First-principles data

With r²SCAN, we obtain for WTc2Si in Fm-3m, No. 225 a magnetic moment of 0.00 Bohr magnetons per atom. With r²SCAN, we obtain for Nd4ZnS3 in I4/mmm, No. 139 (remark: 4f moments left out) a magnetic moment of 0.00 Bohr magnetons per atom. With r²SCAN, we obtain for WMo3 in Fm-3m a magnetic moment of 0.00 Bohr magnetons per atom. Calculations on Sr3Ga4O9 in P-1, No. 2 with r²SCAN yield a magnetic moment of 0.00 Bohr magnetons per atom.